First-principles data

According to PBEsol, a two-dimensional structure of LiO4Br has an electron affinity of 4.9 eV.

According to r²SCAN, a two-dimensional structure of AlGa5Se6 (aluminum gallium selenide) (remark: doubtful) has an electron affinity of 3.6 eV.

According to PBEsol, a two-dimensional structure of In3Se2S has an electron affinity of 4.7 eV.

According to LDA, a two-dimensional structure of antimony triiodide (SbI3) has an electron affinity of 4.1 eV.